Simulation summary

ordered Sc0.375In0.375Ga0.25N (Cm), point defect Vac(Ga)^{0} (5-fold site), 48-site supercell, all Δμ = 0 relative to the elemental phases; r2SCAN; formation enthalpy 4.45 eV
Cs2ZrBr5I (I4mm), neutral I vacancy, 36-atom cell, from the pure elements; PBEsol; formation enthalpy 2.42 eV
Ag7Au4Sb (C2/m), point defect N(i)^{0}, 36-site supercell, all Δμ = 0 relative to the elemental phases; r2SCAN; formation enthalpy 2.86 eV
SnNiPtSc (F-43m), point defect Sn(Pt)^{0}, 32-site supercell, all Δμ = 0 relative to the elemental phases; MACE-MPA-0 (machine-learned potential); formation enthalpy 2.68 eV
Co7P4 (P-6m2), point defect Vac(Co)^{0} (12-fold site), 33-atom cell, Co-rich growth conditions; PET-OMat-S (machine-learned potential); formation enthalpy -0.49 eV
Al2CuHf (P4/mmm), point defect Vac(Cu)^{0}, 32-site supercell, all Δμ = 0 relative to the elemental phases; PBEsol; formation enthalpy 1.85 eV
Ir2VTaGe2 (Pm), point defect Ir(Ta)^{0} (site 2 of 4), 48-site supercell, all Δμ = 0 relative to the elemental phases; SG4 (remark: doubtful: it includes the strain energy of another functional's geometry); formation enthalpy 2.60 eV
TaHf2C2N (P3m1), point defect N(C)^{0} (next to 3 Hf and 3 Ta), 54-site supercell, all Δμ = 0 relative to the elemental phases; rMS-RPBEl (remark: doubtful: it includes the strain energy of another functional's geometry); formation enthalpy -0.72 eV